A neutral Va_Y center in Al20V2Y (Fd-3m) (Y-rich) was studied in DFT (r2SCAN), where its unrelaxed formation energy E_f equals 2.67 eV and its change in net magnetic moment equals 0.0 μB.
A neutral Va_O center in α-quartz-type GaAsO4 (site 6c at 0.1 0.7 0.79, O-rich) was studied in DFT (r2SCAN), where its unrelaxed formation energy E_f equals 3.69 eV and its change in net magnetic moment equals 0.0 μB.